4H-SiC [P63mc], Ag on C's site, 4H polytype, hexagonal (h) C site, charge +3, no free-carrier scattering, 1e20 defects/cm³; PBEsol (partly with r2SCAN force constants) + T-matrix and Boltzmann transport (remark: the same calculation in r2SCAN missed its lab check on dopants that give free carriers; the defect's scattering is probably a little low; from a small supercell, whose images affect the defect strongly); mean phonon-defect scattering rate τ⁻¹ at 2 THz from the force-constant perturbation V_K alone 2.1 ns⁻¹; mean phonon-defect scattering rate τ⁻¹ at 3 THz from the force-constant perturbation V_K alone 340 ns⁻¹; mean phonon-defect scattering rate τ⁻¹ at 4 THz from the force-constant perturbation V_K alone 48 ns⁻¹; mean phonon-defect scattering rate τ⁻¹ at 6 THz from the force-constant perturbation V_K alone 35 ns⁻¹; mean phonon-defect scattering rate τ⁻¹ at 8 THz from the force-constant perturbation V_K alone 110 ns⁻¹; mean phonon-defect scattering rate τ⁻¹ at 12 THz from the force-constant perturbation V_K alone 120 ns⁻¹
beta-Ga₂O₃, platinum-on-gallium substitution (PtGa), q = +1 defects on Ga(oct) sites at 1E20/cm³, excl. free-carrier scattering; PBEsol (partly with r2SCAN force constants) + T-matrix and Boltzmann transport (remark: the same calculation in r2SCAN missed its lab check on dopants that give free carriers; the defect's scattering is probably a little low; the longest shear waves are probably too slow); mean phonon-defect scattering rate τ⁻¹ at 1 THz from the force-constant perturbation V_K alone 0.16 ns⁻¹
zinc-blende GeSi [F4̄3m], vanadium-on-germanium substitution, ordered cell, 1 × 10²⁰ defects per cm³, each with charge -1 and 2 unpaired electrons, no phonon scattering by free carriers; HSE06 (partly with r2SCAN force constants) + T-matrix and Boltzmann transport (remark: the same calculation in r2SCAN missed its lab check on dopants that give free carriers; leaves out scattering by the defect's spin or reorientation; from a small supercell, whose images affect the defect strongly; the real, disordered material conducts heat much less well); mean phonon-defect scattering rate τ⁻¹ at 0.5 THz from the force-constant perturbation V_K alone 0.034 ns⁻¹; mean phonon-defect scattering rate τ⁻¹ at 1 THz from the force-constant perturbation V_K alone 0.57 ns⁻¹; mean phonon-defect scattering rate τ⁻¹ at 1.5 THz from the force-constant perturbation V_K alone 3.5 ns⁻¹; mean phonon-defect scattering rate τ⁻¹ at 2 THz from the force-constant perturbation V_K alone 17 ns⁻¹; mean phonon-defect scattering rate τ⁻¹ at 3 THz from the force-constant perturbation V_K alone 130 ns⁻¹; mean phonon-defect scattering rate τ⁻¹ at 4 THz from the force-constant perturbation V_K alone 63 ns⁻¹
ZnInGaO4 [R3m], Ti on In's site, ordered model, charge +1, no free-carrier scattering, 1e20 defects/cm³; PBEsol (partly with r2SCAN force constants) + T-matrix and Boltzmann transport (remark: the same calculation in r2SCAN missed its lab check on dopants that give free carriers; the defect's scattering is probably a little low; the change in the bonds probably reaches beyond the atoms calculated; the real, disordered material conducts heat much less well); mean phonon-defect scattering rate τ⁻¹ at 0.5 THz from the force-constant perturbation V_K alone 0.0071 ns⁻¹; mean phonon-defect scattering rate τ⁻¹ at 1 THz from the force-constant perturbation V_K alone 0.10 ns⁻¹; mean phonon-defect scattering rate τ⁻¹ at 1.5 THz from the force-constant perturbation V_K alone 0.71 ns⁻¹; mean phonon-defect scattering rate τ⁻¹ at 2 THz from the force-constant perturbation V_K alone 7.5 ns⁻¹; mean phonon-defect scattering rate τ⁻¹ at 3 THz from the force-constant perturbation V_K alone 45 ns⁻¹; mean phonon-defect scattering rate τ⁻¹ at 4 THz from the force-constant perturbation V_K alone 48 ns⁻¹